Ag2Ba2Se3 in #12 was studied in HSE06, where its calculated Eg^dir equals 2.05 eV.

Ba2O in #166 was studied in r²SCAN+rVV10, where its mean atomic volume equals 32.4 Å³ per atom.